Simulation summary

Compound	Symmetry	Method	Result
orthorhombic ordered MgS0.5Te0.5	Pmc21, No. 26	hybrid DFT (HSE06)	calculated lowest direct bandgap 3.038 eV
tetragonal Fe2Ir5Ni2Si	P4/mmm, No. 123	PET-OMat-S (machine-learned potential)	Hill-averaged shear modulus G_H 109.2 GPa; isotropic Young's modulus in the Voigt–Reuss–Hill (VRH) scheme 279.4 GPa; C11 366.9 GPa; C12 82.89 GPa; C13 176.0 GPa; C33 303.5 GPa